At the r²SCAN level, K migration by the vacancy mechanism in Ni2Al3 [P-3m1] (on Ni's site, paired with a vacancy of Ni) (remark: in the lowest pair an atom of Al has filled the Ni vacancy and left its own site empty) shows a m_K, lowest-energy state of 0 Bohr magnetons, a defect relaxation volume in the ground state of 17.8 Å3, a minimum K-Al distance in the ground state of 2.86 angstrom and a minimum K-Ni distance in the ground state of 3.15 angstrom.